Calculations on Lu5Tl3 (space group #193) with r2SCAN meta-GGA yield a density of 11.51 g/cm³, an energy above competing phases of -6 meV/atom, a cohesive energy of 3.85 eV/atom and a states at Fermi level of 0.98 per eV per atom.

With HSE06 hybrid DFT, we obtain for CaGeN2 (space group Pna21) a calculated band gap of 4.24 eV.

Calculations on Li5CuO3 (space group #10) with r2SCANh yield a volume of 9.7 Å³/atom.

Calculations on Na2NiSiO4 (space group #7) with r2SCAN+U yield a density of 3.25 g/cm³ and an energy above competing phases of 69 meV/atom.

Calculations on TiNbZn (space group #8) with r2SCAN meta-GGA yield a density of 6.93 g/cm³, a cohesive energy of 4.26 eV/atom and a states at Fermi level of 0.698 per eV per atom.

With r2SCAN meta-GGA, we obtain for layered perovskite Rb2MnF4 a formation energy of -2.98 eV/atom.

Calculations on MnFeAs2 (space group C2/m) with r2SCAN meta-GGA yield a formation energy of -0.23 eV/atom.

Calculations on K2AgF4 (space group P21/c) with r2SCAN+rVV10 (remark: the magnetic order is undecided) yield a magnetic moment of 0.14 μB/atom.

With r2SCAN meta-GGA, we obtain for HfMnPd2 (space group #225) a magnetic moment of 1.16 μB/atom.

With r2SCAN meta-GGA, we obtain for Ti2FeCo6Ge3 (space group #71) a magnetic moment of 0.83 μB/atom.

Calculations on Co2BeSi (space group #225) with PBEsol, quasi-harmonic to first order yield a mean linear thermal expansion at 300 K by PBEsol of 8.8 10⁻⁶/K, a mean linear thermal expansion from 300 to 1000 K by PBEsol of 10.3 10⁻⁶/K, a mean Grüneisen parameter at 300 K by PBEsol of 1.73 and a thermal pressure coefficient at 300 K by PBEsol of 6.27 MPa/K.

Calculations on Sc3Mn3SiP2 (space group #189) with r2SCAN meta-GGA yield a volume of 15.4 Å³/atom.

With r2SCAN+rVV10, we obtain for Cu3(TeO3)2Br2 (space group #12) a largest atomic moment of 0.62 μB and a magnetisation of 0.00 T.

With r2SCAN+rVV10, we obtain for CuC2O4·2H2O (space group #12) a density of 2.41 g/cm³, an energy above competing phases of 72 meV/atom and a cohesive energy of 4.60 eV/atom.

With r2SCAN+rVV10, we obtain for LaPCl (space group #12) a density of 4.28 g/cm³ and a cohesive energy of 5.03 eV/atom.

Calculations on Ca2FeSeCl4 (space group P-1) with r2SCANh yield a band gap by r2SCANh of 1.66 eV and an excess of the least direct gap over the band gap by r2SCANh of 0.03 eV.

Calculations on TaIrZn (space group P63/mmc) with DFT (PBE) yield a magnetic moment of 0.00 μB/atom.

Calculations on Ni3Bi2Se2 (space group #166) with r2SCAN+rVV10 yield a density of 9.58 g/cm³, an energy above competing phases of 76 meV/atom, a cohesive energy of 3.78 eV/atom and a states at Fermi level of 0.42 per eV per atom. When Ni3Bi2Se2 (Bi2Ni3S2 type (parkerite), C2/m) is measured, the density is 9.21 g/cm³ (single crystal, X-ray density, X-ray diffraction).

With r2SCAN meta-GGA, we obtain for Eu3BrCl5 (space group #156) a density of 4.56 g/cm³, an energy above competing phases of 26 meV/atom and a cohesive energy of 4.26 eV/atom.

Calculations on CuC3Te (space group #164) with r2SCAN+rVV10 yield a magnetic moment of 0.00 μB/atom.

With r2SCAN meta-GGA, we obtain for Na2ZrO3 (space group #12) a magnetic moment of 0.00 μB/atom.

With DFT (PBE), we obtain for CsRuO4 (space group #88) a calculated band gap of 0.00 eV.

With r2SCAN+rVV10, we obtain for SnGe2Br4 (space group #164) a formation energy of -0.55 eV/atom.

Calculations on K2SnBr6 (space group #128) with HSE06 hybrid DFT yield a calculated least direct gap of 2.63 eV.